HSE06 at r2SCAN's lattice gives interstitial H in sphalerite-type CdTe (charge state -1, C_2v symmetry) a H–Cd separation averaged over 2 neighbours of the defect's hydrogen atom (64-site supercell, single-k-point sampling) of 1.959 Å.